{"compound": "CCHC adsorbed on Ru(0001)", "method": "rev-vdW-DF2", "d_min(C–Ru), adsorbate C to surface Ru [Å]": 2.00, "carbon–carbon bond length in the adsorbate [Å]": 1.46, "adsorbate C–H bond length [Å]": 1.10}